Relaxed structures from a DFT study of these cases:
- the reaction Cu* + Cl* + Hhfac(g) → Cu(hfac)* + HCl(g) at a top Cu atom (originally bonded to 3 Cl) on CuCl(110)
- the reaction Cu(hfac)* → Cu vacancy + Cu(hfac)(g) at a top Cu atom (originally bonded to 3 Cl) on CuCl(110)
- the reaction Cu* + Cl* → Cu vacancy + CuCl(g) at a top Cu atom (originally bonded to 3 Cl) on CuCl(110)
- the reaction Cu* + Cl* + Hhfac(g) → Cu vacancy + Cu(hfac)(g) + HCl(g) at a top Cu atom (originally bonded to 3 Cl) on CuCl(110)
- the etch reaction CuCl(s) + Hhfac(g) → Cu(hfac)(g) + HCl(g) of bulk CuCl (F-43m)
- a top Cu atom (originally bonded to 3 Cl) carrying 1 hfac (the surface has 1 Cl fewer) on CuCl(110)

They can include metastable forms and reference structures, such as a clean host or a free molecule. Learned potentials proposed many of the starting structures, and made any amorphous part.

A slab (C5Cl39Cu40F6HO2), relaxed in r2SCAN+rVV10 with the first 32 atoms held:
93
Lattice="13.0353 0 0 -4.3451 12.2898 0 0 0 27.5" pbc="T T F"
Cl 12.092 0.632 6
Cl 7.573 3.756 6.148
Cl -0.889 9.803 6.06
Cl 0.627 3.82 6.333
Cl 3.107 6.953 6.313
Cl 5.099 0.715 6.448
Cl 9.608 7.147 6.45
Cl 5.309 10.296 6.463
Cu 8.016 5.711 7.099
Cu 1.366 5.764 7.077
Cu 10.294 0.225 7.222
Cu 11.758 2.483 7.181
Cu 5.871 2.699 7.224
Cu 3.611 8.974 7.188
Cu -2.691 9.455 7.328
Cu -1.094 11.67 7.266
Cu 2.145 3.43 7.918
Cu 6.045 8.844 7.964
Cu 6.531 0.424 8.143
Cu -1.965 7.074 8.071
Cl 1.945 0.923 8.221
Cl 4.275 4.064 8.2
Cu 4.342 6.754 8.201
Cu 12.612 0.35 8.257
Cu 8.169 3.28 8.26
Cl 10.572 4.003 8.264
Cu -0.366 9.421 8.283
Cl 8.449 10.142 8.255
Cl 1.986 10.181 8.281
Cl 8.697 0.835 8.622
Cl 6.624 6.789 8.587
Cl 0.17 7.002 8.607
Cu 11.81 2.803 9.714
Cu 5.601 2.972 9.701
Cu 3.303 9.079 9.753
Cu -3.23 9.328 9.874
Cu -1.258 12.174 9.857
Cl 0.999 3.743 10.051
Cl 5.449 9.914 10.142
Cl 5.317 0.717 10.191
Cl 9.853 6.974 10.158
Cl 3.245 6.862 10.272
Cl 11.903 0.655 10.403
Cl 7.654 3.702 10.441
Cl -1.056 9.967 10.394
Cu 5.342 12.111 10.737
Cu 1.14 5.905 10.774
Cu 7.974 5.911 10.866
Cl 4.385 3.73 11.806
Cl 10.994 3.959 11.776
Cl 8.647 9.915 11.929
Cl 2.263 10.041 11.919
Cl 2.269 0.871 11.953
Cu 2.051 3.621 12.12
Cu 6.159 0.177 12.23
Cl 6.37 6.905 12.195
Cl -0.177 7.084 12.241
Cu 6.3 9.411 12.189
Cl 8.488 0.824 12.347
Cu 10.554 6.266 12.261
Cu 3.701 5.765 12.383
Cu 0.158 0.595 12.488
Cu 0.146 9.588 12.493
Cu 8.946 4.17 12.733
Cu 5.78 2.607 13.184
Cu 8.273 6.704 13.223
Cu 3.915 9.352 13.227
Cu -0.597 11.988 13.244
Cu 9.89 8.702 13.275
Cu 5.421 11.543 13.269
Cu 1.377 5.763 13.357
Cu 11.873 2.675 13.574
O 7.307 3.858 13.841
Cl 0.864 3.7 14.047
Cl 3.079 7.165 13.977
Cl 11.699 0.478 14.062
Cl -1.35 10.011 14.081
Cl 5.45 0.727 14.321
Cl 5.743 9.64 14.424
O 10.029 3.328 14.46
Cl 10.012 6.833 14.51
F 4.928 4.235 15.033
C 7.308 4.102 15.11
F 6.039 6.063 15.388
C 9.66 3.632 15.62
C 6.02 4.739 15.641
C 8.353 3.969 16.003
F -1.372 4.654 16.332
F 11.439 2.535 16.722
C 10.779 3.7 16.671
H 8.173 4.234 17.033
F 5.862 4.577 16.955
F 10.327 3.974 17.899

A slab (C5Cl39Cu40F6HO2), relaxed in r2SCAN+rVV10 with the first 32 atoms held:
93
Lattice="13.0353 0 0 -4.3451 12.2898 0 0 0 27.5" pbc="T T F"
Cl 12.092 0.632 6
Cl 7.573 3.756 6.148
Cl -0.889 9.803 6.06
Cl 0.627 3.82 6.333
Cl 3.107 6.953 6.313
Cl 5.099 0.715 6.448
Cl 9.608 7.147 6.45
Cl 5.309 10.296 6.463
Cu 8.016 5.711 7.099
Cu 1.366 5.764 7.077
Cu 10.294 0.225 7.222
Cu 11.758 2.483 7.181
Cu 5.871 2.699 7.224
Cu 3.611 8.974 7.188
Cu -2.691 9.455 7.328
Cu -1.094 11.67 7.266
Cu 2.145 3.43 7.918
Cu 6.045 8.844 7.964
Cu 6.531 0.424 8.143
Cu -1.965 7.074 8.071
Cl 1.945 0.923 8.221
Cl 4.275 4.064 8.2
Cu 4.342 6.754 8.201
Cu 12.612 0.35 8.257
Cu 8.169 3.28 8.26
Cl 10.572 4.003 8.264
Cu -0.366 9.421 8.283
Cl 8.449 10.142 8.255
Cl 1.986 10.181 8.281
Cl 8.697 0.835 8.622
Cl 6.624 6.789 8.587
Cl 0.17 7.002 8.607
Cu 11.717 2.731 9.699
Cu 3.287 9.04 9.745
Cu 5.559 3.009 9.758
Cu -1.261 12.14 9.838
Cu -3.202 9.378 9.874
Cl 0.957 3.734 10.066
Cl 5.438 9.906 10.136
Cl 5.327 0.723 10.178
Cl 9.848 6.996 10.154
Cl 3.231 6.834 10.277
Cl 11.928 0.632 10.416
Cl 7.654 3.721 10.431
Cl -1.023 9.954 10.409
Cu 5.348 12.104 10.716
Cu 1.11 5.91 10.783
Cu 7.97 5.923 10.872
Cl 4.357 3.74 11.804
Cl 10.954 3.993 11.769
Cl 2.364 0.856 11.946
Cl 8.665 9.929 11.924
Cl 2.302 10.057 11.912
Cu 6.181 0.22 12.213
Cu 1.09 3.473 12.245
Cl 6.381 6.935 12.204
Cu 6.333 9.445 12.174
Cl 8.518 0.863 12.319
Cu 10.553 6.313 12.251
Cl -0.166 7.102 12.254
Cu 3.783 5.76 12.426
Cu 0.268 0.886 12.509
Cu 0.212 9.629 12.542
Cu 8.921 4.203 12.753
Cu 5.719 2.637 13.158
Cu 8.282 6.733 13.229
Cu 3.963 9.377 13.219
Cu 5.444 11.582 13.244
Cu 1.421 5.797 13.337
Cu 9.905 8.723 13.275
Cu -0.513 12.007 13.29
Cu 11.909 2.816 13.571
O 7.304 3.878 13.86
Cl 11.739 0.584 13.991
Cl 3.134 7.188 13.962
Cl -1.323 10.027 14.086
Cl 5.544 0.757 14.331
Cl 0.824 3.884 14.37
Cl 5.785 9.714 14.421
O 10.057 3.376 14.482
Cl 10.024 6.854 14.513
C 7.31 4.1 15.129
F 4.929 4.223 15.082
F 6.041 6.059 15.395
C 9.663 3.619 15.649
C 6.026 4.739 15.669
C 8.351 3.939 16.025
F 11.58 2.611 16.604
F -1.551 4.775 16.601
C 10.752 3.655 16.732
F 5.883 4.596 16.987
H 8.16 4.163 17.063
F 10.249 3.635 17.972

A slab (C5Cl39Cu40F6HO2), relaxed in r2SCAN+rVV10 with the first 32 atoms held:
93
Lattice="13.0353 0 0 -4.3451 12.2898 0 0 0 27.5" pbc="T T F"
Cl 12.092 0.632 6
Cl 7.573 3.756 6.148
Cl -0.889 9.803 6.06
Cl 0.627 3.82 6.333
Cl 3.107 6.953 6.313
Cl 5.099 0.715 6.448
Cl 9.608 7.147 6.45
Cl 5.309 10.296 6.463
Cu 8.016 5.711 7.099
Cu 1.366 5.764 7.077
Cu 10.294 0.225 7.222
Cu 11.758 2.483 7.181
Cu 5.871 2.699 7.224
Cu 3.611 8.974 7.188
Cu -2.691 9.455 7.328
Cu -1.094 11.67 7.266
Cu 2.145 3.43 7.918
Cu 6.045 8.844 7.964
Cu 6.531 0.424 8.143
Cu -1.965 7.074 8.071
Cl 1.945 0.923 8.221
Cl 4.275 4.064 8.2
Cu 4.342 6.754 8.201
Cu 12.612 0.35 8.257
Cu 8.169 3.28 8.26
Cl 10.572 4.003 8.264
Cu -0.366 9.421 8.283
Cl 8.449 10.142 8.255
Cl 1.986 10.181 8.281
Cl 8.697 0.835 8.622
Cl 6.624 6.789 8.587
Cl 0.17 7.002 8.607
Cu 11.809 2.812 9.729
Cu 5.565 2.913 9.695
Cu 3.231 8.987 9.739
Cu -1.303 12.111 9.844
Cu -3.191 9.377 9.863
Cl 0.973 3.757 10.045
Cl 5.437 9.874 10.14
Cl 5.312 0.692 10.189
Cl 9.836 6.988 10.163
Cl 3.308 6.826 10.311
Cl 11.877 0.646 10.381
Cl 7.604 3.788 10.4
Cl -1.026 9.929 10.411
Cu 1.19 5.97 10.696
Cu 5.306 12.057 10.719
Cu 7.855 6.049 10.793
Cl 4.332 3.725 11.712
Cl 2.282 0.774 11.946
Cl 11.002 3.909 11.894
Cl 2.276 10.09 11.887
Cl 8.67 9.951 11.961
Cu 2.037 3.731 12.084
Cu 10.575 6.253 12.225
Cl -0.167 7.077 12.204
Cu 6.292 9.491 12.197
Cu 6.128 0.336 12.264
Cl 8.48 0.887 12.273
Cl 6.351 6.909 12.301
Cu 0.192 0.287 12.435
Cu 8.858 4.123 12.485
Cu 0.218 9.609 12.559
Cu 3.932 5.546 12.99
Cu 8.296 6.634 13.205
Cu 3.93 9.443 13.213
Cu -0.688 2.608 13.277
Cu 5.538 2.691 13.344
Cu 1.468 5.886 13.279
Cu 9.908 8.672 13.279
Cu 5.384 11.63 13.259
Cu -0.552 11.99 13.277
O 7.531 3.648 13.832
Cl 11.699 0.605 13.988
Cl 3.086 7.313 14.004
Cl 1.015 3.81 14.091
Cl -1.33 9.984 14.088
Cl 5.476 0.728 14.385
Cl 5.762 9.757 14.425
O 4.976 4.409 14.505
Cl 10.037 6.778 14.482
F 10.076 3.571 14.922
C 7.706 3.748 15.101
F 8.965 1.822 15.557
C 9.012 3.162 15.645
C 5.483 4.592 15.638
C 6.789 4.238 16.013
F 3.3 5.075 16.432
C 4.592 5.252 16.704
F 4.839 6.574 16.745
F 9.244 3.486 16.918
H 7.07 4.306 17.052
F 4.835 4.758 17.929

A slab (C5Cl39Cu40F6HO2), relaxed in r2SCAN+rVV10 with the first 32 atoms held:
93
Lattice="13.0353 0 0 -4.3451 12.2898 0 0 0 27.5" pbc="T T F"
Cl 12.092 0.632 6
Cl 7.573 3.756 6.148
Cl -0.889 9.803 6.06
Cl 0.627 3.82 6.333
Cl 3.107 6.953 6.313
Cl 5.099 0.715 6.448
Cl 9.608 7.147 6.45
Cl 5.309 10.296 6.463
Cu 8.016 5.711 7.099
Cu 1.366 5.764 7.077
Cu 10.294 0.225 7.222
Cu 11.758 2.483 7.181
Cu 5.871 2.699 7.224
Cu 3.611 8.974 7.188
Cu -2.691 9.455 7.328
Cu -1.094 11.67 7.266
Cu 2.145 3.43 7.918
Cu 6.045 8.844 7.964
Cu 6.531 0.424 8.143
Cu -1.965 7.074 8.071
Cl 1.945 0.923 8.221
Cl 4.275 4.064 8.2
Cu 4.342 6.754 8.201
Cu 12.612 0.35 8.257
Cu 8.169 3.28 8.26
Cl 10.572 4.003 8.264
Cu -0.366 9.421 8.283
Cl 8.449 10.142 8.255
Cl 1.986 10.181 8.281
Cl 8.697 0.835 8.622
Cl 6.624 6.789 8.587
Cl 0.17 7.002 8.607
Cu 11.813 2.814 9.728
Cu 5.568 2.914 9.691
Cu 3.235 8.99 9.737
Cu -1.295 12.12 9.846
Cu -3.193 9.368 9.861
Cl 0.976 3.758 10.051
Cl 5.436 9.878 10.139
Cl 5.313 0.693 10.192
Cl 9.836 6.984 10.164
Cl 3.309 6.829 10.311
Cl 11.878 0.647 10.381
Cl 7.608 3.784 10.402
Cl -1.031 9.934 10.409
Cu 1.193 5.971 10.696
Cu 5.309 12.062 10.72
Cu 7.853 6.045 10.789
Cl 4.346 3.727 11.713
Cl 2.278 0.782 11.948
Cl 10.998 3.909 11.897
Cl 2.272 10.088 11.889
Cl 8.666 9.951 11.961
Cu 2.057 3.731 12.085
Cu 10.57 6.255 12.229
Cl -0.17 7.077 12.203
Cu 6.287 9.487 12.195
Cu 6.129 0.33 12.268
Cl 8.478 0.883 12.277
Cl 6.347 6.909 12.295
Cu 0.188 0.277 12.432
Cu 8.852 4.127 12.484
Cu 0.209 9.61 12.552
Cu 3.925 5.539 12.988
Cu 8.29 6.633 13.203
Cu 3.925 9.441 13.213
Cu -0.701 2.597 13.282
Cu 5.55 2.689 13.339
Cu 1.458 5.876 13.278
Cu 9.906 8.672 13.278
Cu 5.38 11.622 13.26
Cu -0.555 11.995 13.276
O 7.526 3.642 13.833
Cl 11.696 0.593 13.991
Cl 3.079 7.305 14.003
Cl 1.009 3.799 14.081
Cl -1.335 9.987 14.085
Cl 5.472 0.728 14.387
Cl 5.757 9.747 14.424
O 4.975 4.411 14.508
Cl 10.028 6.779 14.482
F 10.074 3.567 14.92
C 7.704 3.746 15.101
F 8.962 1.818 15.557
C 9.01 3.158 15.644
C 5.483 4.595 15.64
C 6.79 4.241 16.013
F 3.302 5.078 16.44
C 4.594 5.256 16.707
F 4.842 6.577 16.746
F 9.244 3.483 16.916
H 7.074 4.312 17.051
F 4.841 4.764 17.932
